{"formula": "TaZr3Si2", "sg": "Fmm2, #42", "xc": "r2SCAN", "E_form [eV/atom]": -0.8}
{"formula": "CuAg4F5", "sg": "I4/m, #87", "xc": "r2SCAN", "volume [Å³ per atom]": 14}
{"formula": "Cu3Er2Si", "sg": "Pmm2, #25", "case": "(102) facet", "xc": "r2SCAN", "r2SCAN E_ads(CO2, molecular) [eV]": -2.61}
{"formula": "ZrRa2S4", "sg": "I4/mmm, #139", "xc": "r2SCAN", "shear elastic modulus [GPa]": 30, "Young's modulus (Y) [GPa]": 77}
{"formula": "CuSO4", "sg": "Pnma", "case": "(110) surface", "xc": "r2SCAN", "specific surface energy [J m-2]": 0.5}
{"formula": "Zr4YN4", "sg": "I4/m, #87", "xc": "r2SCAN", "incompressibility [GPa]": 199}
{"formula": "GaY3O6", "sg": "Cmc21, #36", "case": "(110) facet", "xc": "HSE06, as a correction to r²SCAN", "E_vac − EC (HSE06) [eV]": 0.80, "HSE06 ionization potential of the most stable surface [eV]": 6.29}
{"formula": "sarcopside Fe3(PO4)2", "sg": "P21/c", "xc": "HSE06", "remark": "the magnetic order is undecided", "magnetic moment per atom [Bohr magnetons per atom]": 0.3}
{"formula": "SmCsSe2", "sg": "R-3m, #166", "xc": "r²SCAN+rVV10", "shear elastic modulus [GPa]": 23, "Young's modulus (Y) [GPa]": 58}
{"formula": "BeCd4Te5", "sg": "R3m, #160", "case": "(11-20) facet", "xc": "r²SCAN+rVV10", "E_vac − E_VBM (semilocal DFT) [eV]": 5.33, "electron affinity Eea calculated with a semilocal XC functional [eV]": 3.95}
{"formula": "Ti2PbO6", "sg": "C2/m, #12", "case": "(10-1) facet", "xc": "HSE06, as a correction to r²SCAN+rVV10", "remark": "about 0.3 eV more on a face of like energy", "ionisation energy calculated with HSE06 [eV]": 8.18, "E_vac − EC (HSE06) [eV]": 5.91}
{"formula": "Al6In17LaO36", "sg": "P1, #1", "xc": "r2SCAN", "density ρ [g/cm3]": 6.52, "signed distance to the hull of all other phases (positive above) [meV/atom]": 51, "cohesive energy per atom [eV/atom]": 5.05}
{"formula": "inverse trirutile WCr2O6", "sg": "P42/mnm, #136", "case": "double counting: following, kelvin: 600", "xc": "r²SCAN+DMFT at 600 K, paramagnetic", "PM-state E_gap (DMFT) [eV]": 1.9, "maximum persistent local moment μ_loc (one Cartesian component, paramagnetic DMFT) [μB]": 2.89, "largest instantaneous local magnetic moment along one axis from DMFT [μB]": 3.04}
{"formula": "KNaGdNbO5", "sg": "P4/nmm", "xc": "r2SCAN", "density ρ [g/cm3]": 4.96, "signed distance to the hull of all other phases (positive above) [meV/atom]": -7, "cohesive energy per atom [eV/atom]": 5.85}
{"formula": "Ti15Ca8SiO40", "sg": "Cm, #8", "xc": "DD-r²SCANH", "computed band gap [eV]": 5.6}
{"formula": "GeSi2O6", "sg": "C2/c", "xc": "r2SCAN", "E_form [eV/atom]": -2.5}